Within r2SCAN+U, NiSnSi2O7 [#5] (temperature: 300) is found to have a share of the heat-carrying phonons' scattering that is by four-phonon collisions at 300 K by the Boltzmann equation in r2SCAN+U of 27.0 % and a free path beyond which half of the heat is carried at 300 K by the Boltzmann equation in r2SCAN+U of 12.5 nm. Within r2SCAN+U, Pt2TiO6 [#60] is found to have a share of the heat-carrying phonons' scattering that is by four-phonon collisions at 300 K by the Boltzmann equation in r2SCAN+U of 2.7 % and a ratio of the lattice thermal conductivity to the linear expansion at 300 K in r2SCAN+U of 4.84 MW/m. NaNiCr(PO4)2 [#8] (temperature: 300) was studied in r2SCAN+U, where its share of the heat-carrying phonons' scattering that is by four-phonon collisions at 300 K by the Boltzmann equation in r2SCAN+U equals 17.3 % and its free path beyond which half of the heat is carried at 300 K by the Boltzmann equation in r2SCAN+U equals 26.1 nm. KFePtO4 [P2/m] (temperature: 300) was studied in r2SCAN+U, where its share of the heat-carrying phonons' scattering that is by four-phonon collisions at 300 K by the Boltzmann equation in r2SCAN+U equals 9.0 % and its free path beyond which half of the heat is carried at 300 K by the Boltzmann equation in r2SCAN+U equals 33.2 nm. Within r2SCAN+U, Cu2InMoO4 [#166] (temperature: 300) is found to have a share of the heat-carrying phonons' scattering that is by four-phonon collisions at 300 K by the Boltzmann equation in r2SCAN+U of 19.4 % and a free path beyond which half of the heat is carried at 300 K by the Boltzmann equation in r2SCAN+U of 136.9 nm. MgNiO2 [#166] (temperature: 300) was studied in r2SCAN+U, where its share of the heat-carrying phonons' scattering that is by four-phonon collisions at 300 K by the Boltzmann equation in r2SCAN+U equals 6.0 %, its free path beyond which half of the heat is carried at 300 K by the Boltzmann equation in r2SCAN+U equals 46.8 nm and its rise in the lattice thermal conductivity in r2SCAN+U at 300 K with one isotope of each element equals 6.1 %. Within r2SCAN+U, Cu2NiSiO4 [#10] (temperature: 300) is found to have a share of the heat-carrying phonons' scattering that is by four-phonon collisions at 300 K by the Boltzmann equation in r2SCAN+U of 13.1 %, a free path beyond which half of the heat is carried at 300 K by the Boltzmann equation in r2SCAN+U of 72.1 nm and a rise in the lattice thermal conductivity in r2SCAN+U at 300 K with one isotope of each element of 2.9 %. Within r2SCAN+U, MnPdPt2O6 [#65] (temperature: 300, grain: 100) is found to have a share of the heat-carrying phonons' scattering that is by four-phonon collisions at 300 K by the Boltzmann equation in r2SCAN+U of 9.0 % and a free path beyond which half of the heat is carried at 300 K by the Boltzmann equation in r2SCAN+U of 148.7 nm. Within r2SCAN+U, NiGe(BO3)2 [#148] (temperature: 300) is found to have a share of the heat-carrying phonons' scattering that is by four-phonon collisions at 300 K by the Boltzmann equation in r2SCAN+U of 3.0 % and a free path beyond which half of the heat is carried at 300 K by the Boltzmann equation in r2SCAN+U of 55.7 nm. Mg3VO4 [Cmmm] (temperature: 300, grain: 20) was studied in r2SCAN+U, where its share of the heat-carrying phonons' scattering that is by four-phonon collisions at 300 K by the Boltzmann equation in r2SCAN+U equals 7.0 % and its free path beyond which half of the heat is carried at 300 K by the Boltzmann equation in r2SCAN+U equals 54.8 nm. Within r2SCAN+U+rVV10, MgNiGeO4 [#74] (temperature: 300) is found to have a share of the heat-carrying phonons' scattering that is by four-phonon collisions at 300 K by the Boltzmann equation in r2SCAN+U of 2.6 % and a free path beyond which half of the heat is carried at 300 K by the Boltzmann equation in r2SCAN+U of 151.2 nm. Within r2SCAN+U, Mg3NiO4 [#221] (temperature: 300) is found to have a share of the heat-carrying phonons' scattering that is by four-phonon collisions at 300 K by the Boltzmann equation in r2SCAN+U of 6.0 %, a free path beyond which half of the heat is carried at 300 K by the Boltzmann equation in r2SCAN+U of 204.6 nm and a rise in the lattice thermal conductivity in r2SCAN+U at 300 K with one isotope of each element of 5.7 %. Fe3O2F4 [#136] (temperature: 300, grain: 50) was studied in r2SCAN+U, where its share of the heat-carrying phonons' scattering that is by four-phonon collisions at 300 K by the Boltzmann equation in r2SCAN+U equals 6.8 %, its free path beyond which half of the heat is carried at 300 K by the Boltzmann equation in r2SCAN+U equals 21.1 nm and its share of the lattice thermal conductivity in r2SCAN+U at 300 K that is left in grains of 50 nm equals 64 %. Within r2SCAN+U, tetragonal BaMoO4 is found to have a share of the heat-carrying phonons' scattering that is by four-phonon collisions at 300 K by the Boltzmann equation in r2SCAN+U of 11.5 %. MnV5Cl12 [#12] was studied in r2SCAN+U+rVV10, where its share of the heat-carrying phonons' scattering that is by four-phonon collisions at 300 K by the Boltzmann equation in r2SCAN+U equals 12.0 % and its free path beyond which half of the heat is carried at 300 K by the Boltzmann equation in r2SCAN+U equals 34.0 nm. Within r2SCAN+U, O'3-NaNiO2 (temperature: 300) is found to have a share of the heat-carrying phonons' scattering that is by four-phonon collisions at 300 K by the Boltzmann equation in r2SCAN+U of 8.0 % and a free path beyond which half of the heat is carried at 300 K by the Boltzmann equation in r2SCAN+U of 18.6 nm. Within r2SCAN+U, Zn3MoO4 [P-4m2] (temperature: 300) is found to have a share of the heat-carrying phonons' scattering that is by four-phonon collisions at 300 K by the Boltzmann equation in r2SCAN+U of 18.3 %, a free path beyond which half of the heat is carried at 300 K by the Boltzmann equation in r2SCAN+U of 44.5 nm and a rise in the lattice thermal conductivity in r2SCAN+U at 300 K with one isotope of each element of 8.0 %. Mn4B6O13 [#217] (temperature: 300) was studied in r2SCAN+U, where its share of the heat-carrying phonons' scattering that is by four-phonon collisions at 300 K by the Boltzmann equation in r2SCAN+U equals 6.0 % and its free path beyond which half of the heat is carried at 300 K by the Boltzmann equation in r2SCAN+U equals 147.8 nm. LiCuO2 [P21/c] was studied in r2SCAN+U, where its share of the heat-carrying phonons' scattering that is by four-phonon collisions at 300 K by the Boltzmann equation in r2SCAN+U equals 17.8 %. Within r2SCAN+U, CrWO4 [#65] (temperature: 300) is found to have a share of the heat-carrying phonons' scattering that is by four-phonon collisions at 300 K by the Boltzmann equation in r2SCAN+U of 2.8 % and a free path beyond which half of the heat is carried at 300 K by the Boltzmann equation in r2SCAN+U of 70.9 nm. Within r2SCAN+U, Ni(NO3)2 [#205] (temperature: 300) is found to have a share of the heat-carrying phonons' scattering that is by four-phonon collisions at 300 K by the Boltzmann equation in r2SCAN+U of 39.9 % and a free path beyond which half of the heat is carried at 300 K by the Boltzmann equation in r2SCAN+U of 9.3 nm. Within r2SCAN+U, MnSnGeO6 [P312] (temperature: 300) is found to have a share of the heat-carrying phonons' scattering that is by four-phonon collisions at 300 K by the Boltzmann equation in r2SCAN+U of 2.1 % and a free path beyond which half of the heat is carried at 300 K by the Boltzmann equation in r2SCAN+U of 128.8 nm. FeAlF6 [R-3] (temperature: 300) was studied in r2SCAN+U, where its share of the heat-carrying phonons' scattering that is by four-phonon collisions at 300 K by the Boltzmann equation in r2SCAN+U equals 8.0 % and its free path beyond which half of the heat is carried at 300 K by the Boltzmann equation in r2SCAN+U equals 18.8 nm. Within r2SCAN+U, V2SiO4 [#227] (temperature: 300) is found to have a share of the heat-carrying phonons' scattering that is by four-phonon collisions at 300 K by the Boltzmann equation in r2SCAN+U of 3.0 % and a free path beyond which half of the heat is carried at 300 K by the Boltzmann equation in r2SCAN+U of 102.9 nm.